First-principles data

DFT-r2SCAN gives BiPt2Mg2Sb (I-42d, tetragonal) a magnetic moment of 0.0 μB per atom.
DFT-PBE predicts that B2 YAu (Pm-3m) has a magnetic moment of 0.0 μB per atom.
DFT-r2SCAN gives Al2SrSe4 (Cccm, orthorhombic) a magnetic moment of 0.0 μB per atom.
r²SCAN+rVV10 gives ZnBeS2 (Pna21) a magnetic moment of 0.0 μB per atom.
DFT-r2SCAN gives In5Ir2Zr4 (P2/m, monoclinic) a magnetic moment of 0.0 μB per atom.
DFT-PBEsol predicts that ScZrF7 (P42nm) has a magnetic moment of 0.0 μB per atom.
DFT-r2SCAN predicts that ScNi4Zn2 (P42/mnm) has a magnetic moment of 0.0 μB per atom.
optB86b-vdW gives InKO2 (R-3m, rhombohedral) a magnetic moment of 0.0 μB per atom.
DFT-r2SCAN gives NbIO6 (R-3) a magnetic moment of 0.0 μB per atom.
r²SCAN+rVV10 predicts that BiPdLa (P6_3/mmc, hexagonal) has a magnetic moment of 0.0 μB per atom.
DFT-r2SCAN predicts that TiScLiO4 (P4_122, tetragonal) has a magnetic moment of 0.0 μB per atom.
DFT-r2SCAN gives Au2LuCa (Fm-3m, cubic) a magnetic moment of 0.0 μB per atom.